crystal, symmetry, theory, remark, energy of mixing from Ga4P3As and Ga4N3As in the Pmm2 structure [meV/atom]
Ga4PN2As, Pmm2, r²SCAN, doubtful: it includes the strain energy of another functional's geometry, 139.7